cubic PbSe (100) on top of cubic CdTe (100) by r2SCAN+rVV10 with HSE06 band edges (remark: this method missed its lab check) → CBO (PbSe − CdTe) -0.52 eV
Lu2 O4 Zn1 in C2/m, p-type transport by HSE06 + spin-orbit coupling → largest ratio of power factor to scattering time at 300 K 6.3 ×10¹⁰ W/(m K² s), largest ratio of power factor to scattering time at 600 K 16 ×10¹⁰ W/(m K² s), largest ratio of power factor to scattering time at 900 K 25 ×10¹⁰ W/(m K² s)
C12H10Cl2HgN2 in P-1 by r2SCAN+rVV10 shifted to the HSE06 gap → Abbe number 7.9
Br6 K1 Mg1 Mn1 in P-31c by HSE → magnitude of the largest Br magnetic moment within atomic spheres 0.13 Bohr magnetons